Calculated properties

Ca₂PtAg (P2₁/m, no. 11); r2SCAN; formation energy: -0.68 eV/atom
antiperovskite La3InO (Pm-3m); r2SCAN; formation energy: -1.60 eV/atom
Zn5Se4S (I-4); r2SCAN+rVV10; formation energy: -0.85 eV/atom
Mn₂ZnGa (P4/mmm, no. 123); r2SCAN; formation energy: -0.19 eV/atom
CdBe₄Te₅ (I4̄m2, no. 119); HSE06+D3; formation energy: -0.42 eV/atom
SbS (P3̄m1, no. 164); vdW-DF-cx; formation energy: -0.21 eV/atom
CuAl2Se4 (I-4); LDA; formation energy: -0.59 eV/atom
Sc₄C₂As (Cmcm, no. 63); PBEsol; formation energy: -0.83 eV/atom
SrIn (Fdd2, no. 43); r2SCAN; formation energy: -0.56 eV/atom
Pb(C₃H₂O₂N₃)Br·H₂O (Pna2₁, no. 33); HSE06; formation energy: -0.57 eV/atom
K₂Fe₂O(BO₃)₂ (P321, no. 150); r2SCAN+U; formation energy: -2.20 eV/atom
Zn₂TeS (P4̄m2, no. 115); r2SCAN+rVV10; formation energy: -0.69 eV/atom
Zr₂PS₂ (R3̄m, no. 166); r2SCAN; formation energy: -1.67 eV/atom
strontium ferrate(VI) (SrFeO₄) (I4₁/a, no. 88); r2SCAN; formation energy: -1.84 eV/atom
Zn3PBr2Cl (Pm); HSEsol; formation energy: -0.83 eV/atom
RbBaMn₄As₄ (P4/mmm, no. 123); r2SCAN; formation energy: -0.80 eV/atom
RbSeO₂F (Pnma, no. 62); r2SCAN+rVV10; formation energy: -1.69 eV/atom
CuMn₂S₄ (Fd3̄m, no. 227); r2SCAN; formation energy: -0.79 eV/atom
Sc₂SbO (Pmmn, no. 59); r2SCAN; formation energy: -2.17 eV/atom
PdAg₅ (Cmmm, no. 65); r2SCAN; formation energy: -0.05 eV/atom
AlTa₂O₆ (P4₂/mnm, no. 136); r2SCAN; formation energy: -3.07 eV/atom
sodium cadmium phosphate (NaCdPO₄) (Pnma, no. 62); r2SCAN; formation energy: -2.21 eV/atom
Ca₂PF (R3̄m, no. 166); r2SCAN; formation energy: -2.22 eV/atom
Y₃GeN₂ (P6₃/mmc, no. 194); r2SCAN; formation energy: -1.53 eV/atom